HSE06 hybrid DFT run on LiNbO3-type lithium metatantalate, Ta-site Pd (PdTa) finished: r_min(Pd–O), charge state q = -4 = 2.17 Å, off-centre displacement of the Pd atom at charge -4 = 0.10 Å, r_min(Pd–O), charge state q = -5 = 2.03 Å, off-centre displacement of the Pd atom at charge -5 = 1.33 Å
DD-RSH-CAM run on rhombohedral barium metatitanate, Ti-site Pd (PdTi) (remark: this charge state isn't settled) finished: r_min(Pd–O), charge state q = -3 = 2.22 Å, off-centre displacement of the Pd atom at charge -3 = 0.12 Å